Computed values

compound & symmetry & case & functional & remark & result \\
\hline
oxygen vacancy in amorphous In–Zn–O (In:Zn = 5:1) & - & - & DFT-r2SCAN & a learned potential made the glass; not checked against measurements; the RPA puts such levels lower in energy; some of its traps are shallow in r2SCAN, and may ionise in a larger cell & standard deviation over samples of the transition level (+2/0, between each charge's most stable site) 0.15 eV \\
Nb2CS MAX phase & P63/mmc & r2SCAN structure & LAK + Boltzmann transport with a constant mean free path & the same calculation in r2SCAN missed its lab check; a component's sign depends on the scattering that is assumed; so anisotropic that a polycrystal's value can lie far from the mean & ordinary weak-field Hall coefficient at 295 K (negative if electron-like) (field along a) 0.700 ×10⁻¹⁰ m³/C; ordinary weak-field Hall coefficient at 295 K (negative if electron-like) (field along c) -0.084 ×10⁻¹⁰ m³/C; ordinary weak-field Hall coefficient at 295 K (negative if electron-like) (averaged over directions) 0.438 ×10⁻¹⁰ m³/C \\
gas-phase dissociative ionization e⁻ + MoCl4(OMe) → MoCl4⁺ + OCH3 + 2 e⁻ & - & - & ωB97M-V//ωB97X-D3(BJ) & not checked against measurements & thermochemical threshold energy at 0 K 11.08 eV \\
Si–O bond cleavage in Si(OH)F2-OSiH3 (a cluster model of SiO2) by H2F3⁻ in aqueous solution & - & 3 added explicit waters, c(etchant) = 1 mol/L, along the associative path & PBE0-D3(BJ)/SMD//B3LYP-D4 & this method missed its lab check & Gibbs energy of the reactant complex relative to the separated reactants (25 °C) 19.6 kJ/mol; Gibbs energy of the first transition state relative to the separated reactants (Si-F forms and 2 H transfers, 25 °C) 29.5 kJ/mol; Gibbs energy of the first intermediate relative to the separated reactants (adduct, 25 °C) 3.2 kJ/mol; Gibbs energy of the second transition state relative to the separated reactants (H transfer, 25 °C) 7.5 kJ/mol; Gibbs energy of the second intermediate relative to the separated reactants (adduct, 25 °C) 8.5 kJ/mol; Gibbs energy of the third transition state relative to the separated reactants (Si-F forms and H transfer, 25 °C) 26.1 kJ/mol \\
a-SiO2 slab with 4.1 surface OH per nm² & - & butylsilane adsorbed, in-plane cell area 1.45 nm² & r²SCAN+rVV10 & one patch of a glass that a learned potential made; the slab has a lower form & change in the cell's dipole moment on adsorption (positive if its positive end points outward) -0.02 e Å; zero-point correction to the adsorption energy 0.03 eV; harmonic entropy of adsorption (250 °C, 1 bar) -175 J/(mol K) \\
single Mo adatom on Co(0001) with 0.25 ML Ge substituted into the top layer & - & - & transition-state theory on r²SCAN+rVV10 with RPBE's prefactor & not checked against measurements; functionals disagree on its spin; the added element's arrangement is assumed & rate per path of hopping in the easiest direction (25 °C) 5.1e+06 s⁻¹; rate per path of hopping in the easiest direction (100 °C) 6.9e+07 s⁻¹; rate per path of hopping in the easiest direction (250 °C) 1.4e+09 s⁻¹; rate per path of hopping in the easiest direction (400 °C) 7.1e+09 s⁻¹ \\
GaAs (F-43m) with Se on 1.56% of the As sites (3.4×10²⁰ cm⁻³) & - & periodic array of neutral dopants, at the undoped r2SCAN lattice & DFT-r2SCAN & the same calculation in HSE06 missed its lab check & change from spin-orbit coupling in the optical effective mass (undoped host with as many electrons in rigid bands) 1 % \\
a-Al2O3 slab with 7.2 surface OH per nm² & - & reaction O-H* + MoO2Cl2 → O-MoO2Cl* + HCl at a full inhibitor layer of hexanethiol (bound by HexSH + OH* → C6H13S* + H2O; 4.5 per nm²), in-plane cell area 1.11 nm² & r²SCAN+rVV10 & not checked against measurements; one patch of a glass that a learned potential made; the slab has a lower form & transition-state energy (relative to the separated reactants) 1.01 eV; activation barrier (from the adsorbed state) 1.54 eV; reaction energy (from the separated reactants to the adsorbed products) 0.52 eV; reaction energy (from the separated reactants to the separated products) 0.38 eV \\
gas-phase electron-impact dissociative ionization e + SnH(OH)3 → SnH(OH)2⁺ + OH + 2e & - & - & PBE0-D3(BJ)//ωB97X-D3(BJ) & not checked against measurements & thermochemical threshold energy at 0 K 11.42 eV \\
one Ru atom on a free-standing h-BN sheet, one layer thick, with a 21.8° grain boundary built from 5-7 dislocation cores with B-B bonds & - & where the adatom comes to rest from above, 2D periodic sheet model with 96 atoms & r²SCAN+rVV10 & the cell has a second, opposite boundary & highest filled level relative to the vacuum (on the atom's side) -4.50 eV; lowest empty level relative to the vacuum (on the atom's side) -2.82 eV \\
gas-phase reaction W(iBu)F5 → WF5 + iBu & - & - & a collision-limit estimate on ωB97M-V//PBE0-D3(BJ) & not checked against measurements & log10 of an upper bound on the high-pressure rate constant in s⁻¹ (200 °C) 0.7; log10 of an upper bound on the high-pressure rate constant in s⁻¹ (300 °C) 4.2; log10 of an upper bound on the high-pressure rate constant in s⁻¹ (400 °C) 6.7 \\
conversion of Ru(CH3C(CH2)CH3)F4* to RuF4* plus CH3C(CH2)CH3* on the RuAl(100) slab terminated by aluminum & - & - & optB88-vdW//rev-vdW-DF2 & the same calculation in rev-vdW-DF2 missed its lab check; only an estimate, as no saddle converged & activation barrier from the adsorbed reactant 0.86 eV \\
W (110), bare & - & Mo(C6H6)2 adsorbed on a full inhibitor layer of acetic acid (bound by AcOH → C2H3O2* + ½ H2; 7.4 per nm²), less one molecule per cell,, in-plane cell area 1.48 nm² & rev-vdW-DF2//r²SCAN+rVV10 & not checked against measurements; a structure isn't fully relaxed & molecular adsorption energy (negative if bound) -0.31 eV \\
subsurface interstitial O under the Ni-terminated δ-Ni2Si(100) surface & - & axes b < a < c, the most weakly bound atom of an adsorbed layer of 9.6 O atoms/nm² (5 per cell), with the others left on the surface, most stable site up to 2.15 Å deep & rev-vdW-DF2 & a host atom moved far off its site; metastable, as a structure with a displaced host atom lies lower & height of O above the clean surface's top atoms -0.54 Å; distance from O to the nearest Si 1.73 Å; distance from O to the nearest Ni 1.87 Å; distance from O to the nearest other O of the layer 2.43 Å; Bader charge of O -1.23 e \\
a-InGaZnO4 (cooling rate 3 K/ps) & - & O atom (bonded to 1 Ga and 3 Zn; 3.26 Å from the defect) at an O vacancy holding one H (charge -1; as H on metal; the missing O was bonded to 2 In and 1 Zn; nearest metals Zn at 1.4 Å, Ga at 1.5 Å, In at 2.4 Å, Zn at 2.9 Å and Zn at 3.5 Å) & DFT-r2SCAN & such values missed their lab check; a learned potential made the glass; metals trap two of the electrons, and in HSE06 such forms are almost never as stable as charge +1; the sign means little, as η is near 1 & quadrupole coupling C_Q of ¹⁷O -2.50 MHz; field-gradient asymmetry η 0.90 \\
cyclo[CH(CH3)CH2CH2CH2CH2] adsorbed on Si-terminated PtSi(011) (axes b < a < c) & - & - & rev-vdW-DF2 & this method missed its lab check on binding energies & harmonic free energy of adsorption at 10 Pa (200 °C) 0.70 eV; harmonic free energy of adsorption at 10 Pa (300 °C) 0.94 eV; harmonic free energy of adsorption at 10 Pa (400 °C) 1.18 eV \\
monoclinic ZrO2 & #14 & complex formed by a missing O atom and substitutional F on the O site, charge 0, spin 1/2, on the O site with 4 Zr at a mean 2.21 Å and the O site with 3 Zr at a mean 2.09 Å, about C1 symmetry, nucleus: F with 3 Zr at 2.14 to 2.27 Å, part of the defect, 2.23 Å from the atom with the most spin & DFT-HSE06 & in a test radical the isotropic part was over 25% off the all-electron value & isotropic ¹⁹F hyperfine coupling a 15.2 MHz; axial ¹⁹F hyperfine coupling b (A∥ = a + 2b) 19.9 MHz \\
Ru (0001), bare & - & tetrakis(dimethylamido)hafnium adsorbed on a full inhibitor layer of trimethoxy(propyl)silane (bound by Si(nPr)(OMe)3 → SiC6H15O3* + ½ H2; 1.9 per nm²), 1.57 nm² slab cell, gas phase at 10 Pa & transition-state theory on optB88-vdW//r²SCAN+rVV10 & not checked against measurements; with estimated vibrations & log10 of the equilibrium fractional coverage by the intact molecule, ignoring reactions (250 °C) -6.9 \\
monoclinic Ga2O3 & - & substitutional In on the Ga site, octahedral Ga site, neutral charge state, defect concentration 1 × 10²⁰ cm⁻³ & HSE06 (partly with r²SCAN force constants) + T-matrix and Boltzmann transport & the same calculation in r2SCAN missed its lab check; the longest shear waves are probably too slow & mean phonon-defect scattering rate from the mass change alone (1 THz) 0.035 ns⁻¹ \\
clean TiN(100) & - & reaction Ru(EtCp)2 → C14H17Ru* + H* (by C-H scission, on the surface's metal atoms; Ru(EtCp)2 = bis(ethylcyclopentadienyl)ruthenium) at a full inhibitor layer of pivalic acid (bound by tBuCOOH → C5H9O2* + ½ H2; 3.9 per nm²), in-plane cell area 1.78 nm² & rev-vdW-DF2//r²SCAN+rVV10 & not checked against measurements; from a constrained structure, not a true saddle; the reference layer relaxed to a lower form & transition-state energy (relative to the separated reactants) 2.76 eV; shift of the transition-state energy by the inhibitor (inhibited less uninhibited surface, each at its best site) 2.27 eV \\
pair of neutral K and Se atoms in vacuum & - & lowest state found, impact parameter b = 0, vs. Ecm & scalar-relativistic LDA & not checked against measurements & distance of closest approach (at 1000 eV) 0.530 Å; distance of closest approach (at 3000 eV) 0.3596 Å \\
the aqueous cleavage of the B-O bond of B(OH)2-OSi(OH)3 (a cluster model of borosilicate glass) by H3PO4 & - & 3 further explicit waters, etchant at 1 mol/L, associative path & ωB97M-V/C-PCM//B3LYP-D4 & this method missed its lab check; the change with temperature is unreliable & log10 of the Eyring rate per bond in s⁻¹ (80 °C, 1 mol/L of etchant) 4.1; log10 of the Eyring rate per bond in s⁻¹ (160 °C, 1 mol/L of etchant) 3.7 \\
a-Ga-Zn-O (cation ratio Ga:Zn = 5:1) & - & O atom (bonded to 3 Ga; 3.74 Å from the defect) at interstitial H (charge +1; as a hydroxyl; nearest metals Ga at 2.5 Å, Zn at 2.6 Å, Ga at 2.8 Å, Ga at 3.4 Å and Zn at 3.5 Å) & DFT-r2SCAN & not checked against measurements; a learned potential made the glass; includes a lasting rearrangement of the glass; without the cell's charged background, about 0.2 eV higher per unit of positive charge; with the core hole its sign may differ & initial-state O 1s binding-energy shift (relative to its element's mean in the defect-free film) 0.66 eV; initial-state O 1s binding-energy shift (relative to the same atom without the defect) 0.22 eV \\
SiBr3CH3(ads) → SiBr3(ads) + CH3(ads) on Si-terminated t-WSi2(112) & - & - & r²SCAN+rVV10//rev-vdW-DF2 & the same calculation in rev-vdW-DF2 missed its lab check & activation barrier from the adsorbed reactant 1.70 eV; energy of the transition state relative to the gas-phase reactant 1.16 eV \\